Q: What does PBEsol ΔSCF on r2SCAN+rVV10 geometries give for a C atom (in C2H6Ga; bonded to 3 H and Ga; one of 2 alike) of the adsorbed product of the step O-H* + GaMe3 → O-GaMe2* + CH4 on α-cristobalite SiO₂(101) surface with 4.9 single silanol groups per nm² (surface coverage 0.61 nm⁻²) (remark: its lab check passed, but had no case like this; the product may have lower forms)?
A: The C 1s core-level binding energy (CLBE, from the surface's pre-adsorption vacuum level, aligned to one measured peak) is 289.31 eV.